Computed values

Q: What does ωB97M-V//r2SCAN+rVV10 give for the reaction TiCl4 → TiCl3* + Cl* on amorphous HfO2 with 6.7 OH per nm² (1.19 nm² cell) (remark: r2SCAN+rVV10 missed its lab check on barriers; a lower path may exist; a proton moves first, over the path's highest saddle; one patch of a glass that a learned potential made)?
A: The transition-state energy of a proton's move on adsorption (relative to the separated reactants) is -1.40 eV.

Task: estimate the HSE06-D3(BJ)//r2SCAN+rVV10 result for the reaction N-H* + MoO2Br2 → N-MoOBr2(OH)* on AlN(0001) with 75% of the surface Al atoms bearing NH<sub>2</sub> and 25% bearing NH<sub>3</sub> (1.00 nm² cell) (remark: r2SCAN+rVV10 missed its lab check on barriers; a lower path may exist; a proton moves first, over the path's highest saddle; the polar slab has an unscreened field).
Answer: transition-state energy of a proton's move on adsorption (relative to the separated reactants) -0.28 eV